Simulation summary

formula	space group	functional	remark	result
ZnCu2SnTe3Se	Cm	DFT (r2SCAN)	-	mean distance d_avg of the 4 nearest atoms from the Zn site 2.618 Å
SrSnSeO6	P312	DFT-PBEsol	doubtful	harmonic mean of the directional hole effective masses 4.412 m0